First-principles data

We ran r2SCAN+rVV10 on Ba₂SrSn₂Sb₄ in C2/m and found that its EFG V_zz (Ba) is 2.86 ×10²¹ V/m², its Ba quadrupolar asymmetry parameter η_Q is 0.93, its magnitude of C_Q(Ba) is 16.3 MHz, its position of the highest-frequency peak in the barium NQR spectrum is 9.27 MHz, its EFG V_zz (Sr) is 1.65 ×10²¹ V/m² and its Sr quadrupolar asymmetry parameter η_Q is 0.98.